Calculated properties

With r2SCAN+rVV10, we obtain for the etch step (*Ge)2GeBr2 + Br(g) → (*Ge)GeBr3 + *Ge• (Br• breaking the Ge-Ge back bond; once the site has reacted with 1 Br2) on Ge(100)-(2×1):Br with one Br on each dimer atom (cell area 1.28 nm²) (remark: includes the strain of a crowded layer; one ligand starts as a bridge to another atom; other bonds change too; without the halogen atom's spin-orbit coupling) a reaction ZPE change, ΔZPE_rxn (product minus separated reactants) of 0.01 eV.

With r2SCAN+rVV10, we obtain for the etch step (*O)3SiF + HCl(g) + NH3(g) → (*O)2SiClF + *OH + NH3(g) (HCl breaking the Si-O back bond, with NH3 as the proton's relay) on OH-functionalized amorphous SiO2 at 4.1 OH/nm² (site: Si, initial bonds: F 1.58 Å, O 1.60 Å, O 1.61 Å, O 1.63 Å, bond broken: 1.63 Å, cell area: 1.45 nm²) (remark: one patch of a glass that a learned potential made; one site of one small amorphous model; the reference surface relaxed to a lower form; the surface is metastable, as it has a lower form) a zero-point contribution to ΔE_rxn from separated reactants to separated products of 0.09 eV.

Calculations on the reaction B-N + CH3OH → B-OCH3 + H-N of one molecule with one B-N bond in amorphous Si28B24N54C8H10 cell representing SiBCN with 8 at.% H (attack on B bonded to 2 N and 1 C at one representative 1.43 Å bond, displacing N bonded to 2 B and 1 Si at 107° and 120° to the breaking bond) with r2SCAN+rVV10 (remark: the glass is a bond-switching model; other bonds change too; this glass's gap and easiest reactions may be those of defects; the attacked bond doesn't fully break) yield a ZPVE contribution to the reaction energy ΔE_r (w.r.t. the gas-phase reactant and guest-free glass) of 0.14 eV.

Calculations on the ligand transfer F* + AlCl3 → Cl* + AlFCl2, which hands Cl to a top Ga atom (originally bonded to 5 F) on fivefold site of GaF3(01-12) (cell area 2.01 nm²) with r2SCAN+rVV10 (remark: the ligand ends on another atom) yield a zero-point vibrational energy correction to the overall reaction energy, separated reactants to separated products of 0.00 eV.